Crystal	Space group	System	Functional	Longest Sr–X distance (X = first-shell neighbor) [Å]	Strain averaged over the two transverse directions [%]
SrAuO2	C2/m	-0.5% uniaxial strain along [010]	hybrid DFT (HSE06)	2.600	0.112